Calculated properties

[DFT-r2SCAN] In2AlGa3N6 in P31m, trigonal: heat of formation = -0.59 eV atom⁻¹
[DFT-PBE] CuPt-ordered Ga2PAs in R3m: heat of formation = -0.37 eV atom⁻¹
[DFT-PBE] NiCoFe2 in Pmmm, orthorhombic: heat of formation = 0.00 eV atom⁻¹
[r2SCAN+rVV10] PbTa3 in Pm-3n, cubic: heat of formation = 0.21 eV atom⁻¹
[revPBE+D3(BJ)] SnIn3Cu2Au2 in P3m1, trigonal (remark: doubtful: it includes the strain energy of another functional's geometry): heat of formation = -0.03 eV atom⁻¹
[PET-OMAD-S (machine-learned potential)] BiCu2SbS4 in Pmn21, orthorhombic: heat of formation = -0.31 eV atom⁻¹
[DFT-r2SCAN] InAgCs2Cl6 double perovskite in Fm-3m, cubic: heat of formation = -1.67 eV atom⁻¹
[MACE-MPA-0 (machine-learned potential)] Ga3In2As5 in R3m, rhombohedral: heat of formation = -0.28 eV atom⁻¹